Relaxed structures from a DFT study of interstitial Be at the threading edge (a-type) dislocation in GaN (P63mc)

They can include metastable forms and reference structures, such as a clean host or a free molecule. Learned potentials proposed many of the starting structures, and made any amorphous part.

The defect in the dipole's cell (BeGa340N340, charge +2), relaxed in r2SCAN:
681
Lattice="27.1075 0 -0.0001 1.6682 27.6389 -0.0003 0 0 10.3674" pbc="T T T"
Ga 19.524 0.184 0.008
Ga 22.934 0.307 0.008
Ga 26.322 0.454 0.004
Ga 2.6 0.609 -0.001
Ga 21.188 2.922 -0.001
Ga 22.667 11.192 0.003
Ga 25.708 11.342 0.001
Ga 21.115 13.92 0.008
Ga 24.136 14.069 0.01
Ga 27.123 14.299 0.004
Ga 19.576 16.633 -0.001
Ga 22.576 16.756 0.027
Ga 25.542 17.042 0.021
Ga 1.439 17.244 0.009
Ga 18.209 19.62 -0.001
Ga 26.898 19.961 0.022
Ga 2.887 20.098 0.007
Ga 17.401 22.48 0.001
Ga 24.983 22.626 0.021
Ga 28.235 22.77 0.011
Ga 4.379 22.877 0.001
Ga 19.478 25.055 0.018
Ga 23.025 25.228 0.021
Ga 26.412 25.372 0.014
Ga 2.658 25.516 0.005
Ga 20.975 19.323 0.121
Ga 23.871 19.772 0.052
Ga 21.795 22.524 0.101
N 18.016 8.404 1.943
N 21.149 8.393 1.946
N 14.914 8.508 1.939
N 24.282 8.471 1.946
N 27.383 8.629 1.941
N 11.884 8.708 1.932
N 3.286 8.849 1.925
N 9.047 9.103 1.892
N 6.103 9.219 1.876
N 19.598 11.172 1.938
N 22.66 11.215 1.943
N 16.55 11.253 1.931
N 25.696 11.368 1.943
N 13.552 11.452 1.928
N 1.586 11.583 1.935
N 10.622 11.748 1.916
N 4.527 11.852 1.914
N 7.593 11.921 1.91
N 18.089 13.984 1.925
N 21.111 13.959 1.94
N 24.114 14.108 1.947
N 15.108 14.194 1.922
N 27.101 14.328 1.945
N 2.981 14.546 1.933
N 12.145 14.452 1.921
N 9.119 14.623 1.922
N 6.039 14.653 1.925
N 19.589 16.696 1.918
N 16.642 16.913 1.907
N 13.678 17.179 1.919
N 1.42 17.267 1.948
N 10.652 17.349 1.925
N 4.482 17.388 1.938
N 7.574 17.417 1.931
N 18.172 19.661 1.916
N 15.267 19.901 1.902
N 12.239 20.074 1.923
N 6.011 20.17 1.942
N 9.142 20.161 1.933
N 17.301 22.428 1.942
N 14.046 22.735 1.922
N 7.61 22.904 1.947
N 10.835 22.86 1.939
N 19.525 0.139 1.976
N 16.175 0.188 1.968
N 22.922 0.259 1.97
N 12.764 0.398 1.962
N 26.314 0.413 1.965
N 2.595 0.574 1.963
N 9.348 0.627 1.963
N 5.98 0.694 1.965
N 17.871 2.885 1.961
N 21.184 2.89 1.963
N 14.543 2.979 1.96
N 24.535 2.996 1.96
N 0.803 3.142 1.959
N 11.141 3.186 1.963
N 4.218 3.319 1.962
N 7.679 3.437 1.975
N 19.541 5.615 1.954
N 16.285 5.66 1.954
N 22.802 5.652 1.955
N 12.992 5.791 1.957
N 26.093 5.766 1.954
N 2.317 5.931 1.956
N 9.595 6.058 1.968
N 5.743 6.205 1.963
N 22.548 16.83 1.955
N 25.517 17.073 1.961
N 20.958 19.574 2.006
N 23.857 19.799 1.983
N 26.889 19.977 1.963
N 2.88 20.105 1.95
N 21.641 22.405 2.049
N 24.971 22.607 1.976
N 28.231 22.755 1.964
N 4.374 22.865 1.955
N 19.51 24.991 1.991
N 16.033 25.249 1.96
N 22.993 25.154 1.985
N 26.398 25.332 1.974
N 2.649 25.485 1.963
N 12.626 25.491 1.952
N 5.983 25.597 1.958
N 9.295 25.604 1.955
Ga 15.539 21.722 2.548
Ga 19.524 2.011 2.593
Ga 16.189 2.057 2.589
Ga 22.885 2.109 2.593
Ga 12.801 2.25 2.589
Ga 26.26 2.25 2.593
Ga 2.549 2.415 2.592
Ga 9.371 2.485 2.592
Ga 5.965 2.555 2.593
Ga 17.901 4.736 2.588
Ga 21.178 4.741 2.59
Ga 14.608 4.828 2.586
Ga 24.477 4.836 2.589
Ga 0.697 4.976 2.588
Ga 11.241 5.027 2.592
Ga 4.1 5.159 2.589
Ga 7.72 5.297 2.631
Ga 16.426 7.501 2.588
Ga 19.576 7.457 2.589
Ga 22.739 7.493 2.591
Ga 13.317 7.622 2.587
Ga 25.892 7.599 2.59
Ga 1.882 7.747 2.588
Ga 10.288 7.832 2.59
Ga 4.869 7.952 2.584
Ga 18.048 10.235 2.588
Ga 21.14 10.223 2.592
Ga 14.986 10.344 2.583
Ga 24.226 10.304 2.594
Ga 11.984 10.55 2.58
Ga 27.27 10.464 2.591
Ga 3.155 10.679 2.582
Ga 9.063 10.906 2.581
Ga 6.074 10.993 2.578
Ga 19.59 12.986 2.59
Ga 22.655 13.031 2.598
Ga 16.536 13.075 2.58
Ga 25.679 13.197 2.596
Ga 13.545 13.288 2.575
Ga 1.562 13.416 2.589
Ga 10.585 13.564 2.578
Ga 4.538 13.654 2.585
Ga 7.573 13.716 2.581
Ga 18.046 15.781 2.577
Ga 21.102 15.752 2.608
Ga 24.117 15.922 2.605
Ga 15.075 16.02 2.568
Ga 27.094 16.159 2.601
Ga 12.113 16.277 2.574
Ga 2.989 16.364 2.592
Ga 9.096 16.438 2.58
Ga 6.037 16.466 2.585
Ga 19.501 18.454 2.582
Ga 22.519 18.616 2.635
Ga 16.619 18.72 2.553
Ga 25.458 18.899 2.622
Ga 13.695 19.01 2.566
Ga 1.38 19.093 2.601
Ga 4.468 19.212 2.59
Ga 7.576 19.241 2.583
Ga 10.665 19.175 2.576
Be 18.019 21.136 2.605
Ga 23.481 21.587 2.627
Ga 26.675 21.794 2.605
Ga 2.789 21.931 2.594
Ga 12.396 21.898 2.569
Ga 6.004 21.999 2.586
Ga 9.207 21.99 2.578
Ga 17.67 24.254 2.577
Ga 21.311 24.286 2.622
Ga 24.768 24.435 2.613
Ga 14.255 24.558 2.572
Ga 28.129 24.584 2.599
Ga 4.345 24.699 2.591
Ga 7.637 24.74 2.584
Ga 10.926 24.694 2.578
Ga 19.501 26.909 2.596
Ga 22.927 27.021 2.596
Ga 16.088 27.102 2.585
Ga 26.332 27.171 2.599
Ga 2.609 27.322 2.594
Ga 12.673 27.335 2.584
Ga 5.978 27.442 2.589
Ga 9.315 27.451 2.586
Ga 7.54 8.406 2.71
Ga 20.391 21.209 2.839
N 18.834 21.287 4.091
N 17.905 4.748 4.547
N 14.613 4.843 4.547
N 21.179 4.755 4.547
N 24.472 4.855 4.545
N 0.686 4.996 4.545
N 16.434 7.498 4.533
N 19.578 7.459 4.536
N 22.736 7.495 4.537
N 13.333 7.612 4.527
N 25.879 7.597 4.533
N 1.855 7.734 4.525
N 10.312 7.808 4.52
N 4.824 7.923 4.509
N 7.525 8.116 4.511
N 18.045 10.228 4.529
N 21.141 10.218 4.534
N 14.98 10.329 4.524
N 24.229 10.293 4.535
N 27.274 10.447 4.53
N 11.973 10.53 4.52
N 3.158 10.662 4.52
N 9.044 10.858 4.502
N 6.082 10.957 4.493
N 19.589 12.979 4.527
N 22.666 13.018 4.535
N 16.526 13.062 4.517
N 25.695 13.176 4.535
N 13.531 13.271 4.516
N 1.574 13.398 4.53
N 10.568 13.539 4.512
N 4.549 13.634 4.515
N 7.569 13.695 4.509
N 21.122 15.733 4.537
N 18.048 15.772 4.507
N 24.145 15.895 4.54
N 15.078 16.012 4.508
N 27.103 16.145 4.543
N 12.108 16.261 4.513
N 2.998 16.351 4.531
N 9.092 16.424 4.517
N 6.04 16.454 4.522
N 19.618 18.417 4.488
N 22.561 18.578 4.543
N 16.699 18.73 4.486
N 13.734 19.002 4.511
N 1.375 19.084 4.547
N 4.468 19.207 4.536
N 7.581 19.236 4.528
N 10.68 19.167 4.521
N 15.696 21.71 4.517
N 12.448 21.899 4.529
N 6.006 22.004 4.542
N 9.225 21.993 4.535
N 17.715 24.335 4.546
N 14.279 24.565 4.54
N 10.938 24.705 4.542
N 7.641 24.753 4.546
N 19.528 2.028 4.557
N 16.191 2.074 4.556
N 22.885 2.133 4.553
N 12.8 2.277 4.554
N 26.255 2.277 4.552
N 2.546 2.443 4.555
N 9.37 2.505 4.561
N 5.967 2.574 4.562
N 11.244 5.052 4.554
N 4.092 5.183 4.553
N 7.705 5.308 4.585
N 25.445 18.893 4.563
N 23.393 21.583 4.575
N 26.645 21.795 4.566
N 2.778 21.936 4.552
N 21.318 24.241 4.581
N 24.75 24.438 4.58
N 28.118 24.6 4.562
N 4.342 24.715 4.552
N 19.518 26.922 4.571
N 22.926 27.046 4.562
N 16.091 27.134 4.554
N 26.324 27.194 4.561
N 2.605 27.347 4.556
N 12.677 27.355 4.551
N 5.979 27.463 4.554
N 9.317 27.469 4.552
Ga 6.119 9.166 5.149
Ga 18.28 19.609 5.084
Ga 17.454 22.502 5.075
Ga 16.164 0.23 5.184
Ga 19.528 0.19 5.191
Ga 22.938 0.313 5.193
Ga 12.752 0.439 5.178
Ga 26.324 0.455 5.189
Ga 2.601 0.609 5.183
Ga 5.98 0.717 5.18
Ga 9.344 0.651 5.178
Ga 17.87 2.914 5.181
Ga 21.189 2.924 5.183
Ga 14.536 3.011 5.178
Ga 24.541 3.033 5.182
Ga 0.806 3.177 5.179
Ga 11.135 3.222 5.176
Ga 4.22 3.358 5.176
Ga 7.676 3.45 5.177
Ga 19.544 5.628 5.178
Ga 16.287 5.671 5.175
Ga 22.804 5.667 5.178
Ga 12.994 5.803 5.169
Ga 26.092 5.78 5.174
Ga 2.314 5.944 5.165
Ga 9.589 6.077 5.165
Ga 5.755 6.249 5.158
Ga 18.016 8.396 5.178
Ga 21.149 8.385 5.18
Ga 14.914 8.494 5.176
Ga 24.284 8.46 5.181
Ga 27.38 8.611 5.179
Ga 11.886 8.686 5.175
Ga 3.275 8.826 5.172
Ga 9.005 9.044 5.16
Ga 16.537 11.232 5.176
Ga 19.594 11.151 5.182
Ga 22.668 11.189 5.187
Ga 25.711 11.339 5.184
Ga 13.536 11.428 5.17
Ga 1.597 11.557 5.178
Ga 10.596 11.717 5.167
Ga 4.544 11.823 5.17
Ga 7.587 11.894 5.167
Ga 21.119 13.914 5.193
Ga 18.072 13.952 5.178
Ga 24.142 14.06 5.195
Ga 15.086 14.171 5.167
Ga 27.125 14.297 5.188
Ga 12.121 14.426 5.167
Ga 3.002 14.521 5.181
Ga 6.045 14.635 5.174
Ga 9.107 14.603 5.17
Ga 19.581 16.62 5.199
Ga 22.6 16.732 5.221
Ga 16.633 16.898 5.163
Ga 25.549 17.04 5.206
Ga 1.443 17.244 5.193
Ga 13.665 17.157 5.163
Ga 10.644 17.333 5.17
Ga 4.495 17.374 5.182
Ga 7.575 17.405 5.175
Ga 15.317 19.882 5.156
Ga 26.906 19.961 5.21
Ga 2.891 20.098 5.191
Ga 12.26 20.06 5.166
Ga 6.02 20.166 5.18
Ga 9.152 20.155 5.173
Ga 25.007 22.624 5.233
Ga 14.111 22.732 5.161
Ga 28.243 22.771 5.199
Ga 4.382 22.877 5.185
Ga 7.62 22.913 5.177
Ga 10.856 22.865 5.17
Ga 19.501 25.066 5.21
Ga 23.036 25.248 5.225
Ga 16.022 25.297 5.177
Ga 26.417 25.374 5.202
Ga 2.66 25.517 5.19
Ga 12.627 25.512 5.173
Ga 5.989 25.619 5.181
Ga 9.297 25.623 5.176
Ga 23.881 19.767 5.251
Ga 21.042 19.17 5.41
Ga 21.934 22.6 5.373
N 18.238 19.61 7.018
N 12.764 0.399 7.145
N 26.315 0.414 7.149
N 2.596 0.574 7.146
N 9.35 0.625 7.147
N 5.981 0.693 7.149
N 17.871 2.889 7.145
N 21.186 2.895 7.147
N 14.543 2.979 7.144
N 24.538 3 7.144
N 0.804 3.143 7.143
N 11.141 3.186 7.146
N 4.219 3.319 7.146
N 19.541 5.617 7.138
N 16.284 5.661 7.137
N 22.803 5.654 7.138
N 12.991 5.791 7.14
N 26.095 5.766 7.138
N 2.318 5.931 7.139
N 5.743 6.205 7.147
N 18.016 8.404 7.126
N 21.149 8.392 7.129
N 14.914 8.509 7.123
N 24.283 8.47 7.13
N 27.385 8.628 7.125
N 11.885 8.709 7.116
N 3.287 8.849 7.109
N 9.047 9.103 7.075
N 6.104 9.219 7.06
N 19.599 11.172 7.122
N 22.662 11.212 7.127
N 16.55 11.254 7.115
N 25.699 11.364 7.127
N 13.552 11.454 7.112
N 1.587 11.582 7.119
N 10.623 11.749 7.099
N 4.528 11.852 7.098
N 7.594 11.921 7.093
N 18.09 13.983 7.109
N 21.115 13.952 7.124
N 24.122 14.099 7.132
N 15.11 14.197 7.106
N 27.104 14.327 7.129
N 2.983 14.546 7.117
N 12.147 14.454 7.105
N 9.121 14.624 7.105
N 6.04 14.653 7.109
N 19.595 16.688 7.115
N 22.576 16.811 7.147
N 16.651 16.919 7.095
N 25.528 17.071 7.145
N 13.685 17.183 7.102
N 1.426 17.266 7.132
N 4.486 17.388 7.122
N 7.577 17.417 7.115
N 10.656 17.351 7.109
N 15.305 19.904 7.091
N 26.901 19.976 7.147
N 2.886 20.104 7.134
N 12.257 20.073 7.106
N 6.016 20.17 7.125
N 9.15 20.16 7.117
N 17.42 22.484 7.052
N 14.098 22.725 7.113
N 4.376 22.864 7.139
N 7.616 22.903 7.131
N 10.852 22.856 7.124
N 16.041 25.254 7.143
N 2.65 25.485 7.148
N 12.634 25.486 7.135
N 5.984 25.596 7.142
N 9.299 25.601 7.138
N 16.179 0.19 7.154
N 19.531 0.152 7.159
N 22.927 0.271 7.154
N 7.68 3.436 7.158
N 9.596 6.058 7.151
N 21.013 19.528 7.178
N 23.879 19.804 7.175
N 21.752 22.455 7.181
N 24.969 22.59 7.179
N 28.232 22.753 7.15
N 19.527 25.007 7.181
N 23.006 25.19 7.182
N 26.4 25.332 7.158
Ga 16.671 18.736 7.729
Ga 13.719 19.016 7.75
Ga 15.624 21.715 7.729
Ga 19.525 2.017 7.777
Ga 16.19 2.058 7.773
Ga 22.889 2.114 7.778
Ga 12.8 2.251 7.773
Ga 26.261 2.251 7.777
Ga 2.549 2.415 7.776
Ga 9.372 2.484 7.776
Ga 5.966 2.554 7.776
Ga 17.9 4.738 7.772
Ga 21.179 4.744 7.773
Ga 14.608 4.828 7.77
Ga 24.478 4.838 7.773
Ga 0.698 4.976 7.771
Ga 11.241 5.027 7.775
Ga 4.1 5.159 7.773
Ga 7.72 5.296 7.814
Ga 16.426 7.501 7.771
Ga 19.576 7.458 7.773
Ga 22.74 7.494 7.775
Ga 13.317 7.622 7.771
Ga 25.893 7.6 7.774
Ga 1.883 7.746 7.772
Ga 10.288 7.833 7.773
Ga 4.869 7.951 7.767
Ga 18.047 10.236 7.771
Ga 21.14 10.222 7.776
Ga 14.986 10.345 7.767
Ga 24.227 10.302 7.778
Ga 27.273 10.463 7.775
Ga 11.985 10.551 7.763
Ga 3.157 10.678 7.766
Ga 9.064 10.907 7.764
Ga 6.074 10.993 7.762
Ga 19.591 12.987 7.774
Ga 22.658 13.029 7.782
Ga 16.537 13.076 7.763
Ga 25.684 13.192 7.78
Ga 13.547 13.291 7.758
Ga 1.564 13.415 7.773
Ga 10.587 13.565 7.762
Ga 4.54 13.653 7.769
Ga 7.575 13.716 7.765
Ga 21.114 15.749 7.785
Ga 18.054 15.785 7.764
Ga 24.131 15.914 7.793
Ga 15.082 16.026 7.752
Ga 27.1 16.159 7.784
Ga 12.119 16.281 7.757
Ga 2.993 16.364 7.776
Ga 9.099 16.439 7.763
Ga 6.04 16.466 7.769
Ga 19.597 18.477 7.777
Ga 22.52 18.629 7.819
Ga 25.461 18.903 7.802
Ga 1.385 19.093 7.785
Ga 4.472 19.212 7.774
Ga 7.581 19.242 7.766
Ga 10.676 19.177 7.759
Ga 23.371 21.594 7.796
Ga 26.663 21.793 7.788
Ga 2.789 21.931 7.777
Ga 12.423 21.897 7.751
Ga 6.007 21.999 7.769
Ga 9.217 21.99 7.761
Ga 21.327 24.21 7.798
Ga 17.696 24.307 7.766
Ga 24.76 24.427 7.786
Ga 14.265 24.555 7.759
Ga 28.128 24.583 7.782
Ga 4.346 24.699 7.774
Ga 7.64 24.739 7.768
Ga 10.931 24.692 7.762
Ga 19.518 26.914 7.78
Ga 22.931 27.032 7.785
Ga 16.089 27.109 7.77
Ga 26.33 27.17 7.782
Ga 2.609 27.321 7.778
Ga 12.676 27.332 7.768
Ga 5.979 27.441 7.773
Ga 9.317 27.45 7.77
Ga 7.541 8.406 7.894
Ga 18.618 21.253 7.873
N 19.527 2.025 9.743
N 16.19 2.074 9.739
N 22.884 2.131 9.739
N 12.8 2.278 9.738
N 26.254 2.277 9.736
N 2.545 2.443 9.739
N 9.369 2.506 9.745
N 5.966 2.574 9.746
N 17.905 4.747 9.731
N 14.613 4.843 9.731
N 21.179 4.754 9.731
N 24.472 4.854 9.729
N 0.685 4.996 9.729
N 11.244 5.052 9.738
N 4.091 5.183 9.736
N 16.434 7.498 9.717
N 19.578 7.459 9.72
N 22.736 7.495 9.721
N 13.332 7.612 9.711
N 25.879 7.597 9.717
N 1.854 7.734 9.709
N 10.312 7.808 9.703
N 4.824 7.923 9.693
N 7.524 8.116 9.695
N 18.045 10.228 9.712
N 21.141 10.219 9.717
N 14.98 10.329 9.707
N 24.228 10.295 9.719
N 27.272 10.449 9.715
N 11.972 10.529 9.704
N 3.157 10.662 9.704
N 9.043 10.857 9.685
N 6.082 10.957 9.676
N 19.588 12.981 9.711
N 22.663 13.022 9.72
N 16.524 13.061 9.701
N 25.69 13.181 9.72
N 13.529 13.269 9.7
N 1.572 13.399 9.714
N 10.567 13.538 9.695
N 4.548 13.634 9.699
N 7.568 13.695 9.693
N 21.115 15.738 9.717
N 18.041 15.772 9.693
N 24.13 15.908 9.731
N 15.07 16.008 9.691
N 27.098 16.147 9.727
N 12.104 16.26 9.697
N 2.995 16.351 9.715
N 9.089 16.424 9.701
N 6.038 16.454 9.706
N 19.562 18.439 9.707
N 16.678 18.727 9.664
N 25.433 18.894 9.747
N 13.719 18.999 9.691
N 1.37 19.085 9.732
N 4.465 19.207 9.72
N 7.577 19.236 9.712
N 10.674 19.166 9.704
N 18.845 21.329 9.725
N 15.662 21.718 9.691
N 2.773 21.936 9.736
N 12.433 21.899 9.708
N 6.002 22.004 9.725
N 9.219 21.993 9.718
N 17.693 24.318 9.744
N 14.271 24.571 9.724
N 28.115 24.6 9.745
N 4.34 24.715 9.736
N 10.935 24.707 9.725
N 7.64 24.754 9.73
N 16.088 27.135 9.738
N 26.322 27.193 9.745
N 2.604 27.346 9.74
N 12.675 27.357 9.734
N 5.978 27.463 9.738
N 9.316 27.47 9.736
N 7.705 5.308 9.769
N 22.517 18.608 9.758
N 23.35 21.589 9.794
N 26.633 21.794 9.752
N 21.304 24.226 9.789
N 24.746 24.44 9.759
N 19.514 26.917 9.756
N 22.921 27.039 9.753
Ga 2.313 5.944 10.349
Ga 9.588 6.077 10.348
Ga 5.755 6.249 10.341
Ga 9.005 9.044 10.343
Ga 6.119 9.166 10.333
Ga 15.084 14.169 10.35
Ga 16.624 16.899 10.337
Ga 13.66 17.157 10.345
Ga 15.295 19.888 10.326
Ga 12.25 20.062 10.348
Ga 14.093 22.732 10.33
Ga 16.161 0.229 10.365
Ga 12.75 0.439 10.362
Ga 5.979 0.718 10.363
Ga 9.343 0.653 10.361
Ga 17.869 2.913 10.365
Ga 14.536 3.01 10.361
Ga 24.54 3.031 10.366
Ga 0.806 3.177 10.363
Ga 11.134 3.222 10.36
Ga 4.22 3.358 10.36
Ga 7.676 3.451 10.361
Ga 19.544 5.628 10.361
Ga 16.287 5.671 10.358
Ga 22.803 5.667 10.361
Ga 12.994 5.803 10.353
Ga 26.091 5.779 10.358
Ga 18.016 8.396 10.362
Ga 21.149 8.386 10.364
Ga 14.914 8.494 10.36
Ga 24.283 8.461 10.364
Ga 27.379 8.612 10.362
Ga 11.886 8.686 10.358
Ga 3.275 8.826 10.356
Ga 16.536 11.232 10.359
Ga 19.594 11.152 10.365
Ga 13.536 11.427 10.354
Ga 1.596 11.557 10.362
Ga 10.595 11.716 10.35
Ga 4.543 11.823 10.354
Ga 7.587 11.894 10.35
Ga 18.07 13.954 10.36
Ga 12.12 14.425 10.35
Ga 3 14.522 10.364
Ga 6.044 14.635 10.357
Ga 9.106 14.603 10.353
Ga 10.641 17.332 10.352
Ga 4.492 17.374 10.366
Ga 7.573 17.405 10.358
Ga 6.017 20.166 10.364
Ga 9.147 20.155 10.356
Ga 7.616 22.913 10.36
Ga 10.848 22.866 10.351
Ga 16.018 25.294 10.36
Ga 12.623 25.515 10.356
Ga 5.987 25.62 10.365
Ga 9.295 25.624 10.36
